Calculated properties

We ran r2SCAN on NbS₆Se₂Ta₂W [Pm, monoclinic] (remark: doubtful: it includes the strain energy of another functional's geometry) and found that its energy of mixing from WTaS3Se and NbTaS3Se in the Pm structure is 5.355 meV/atom.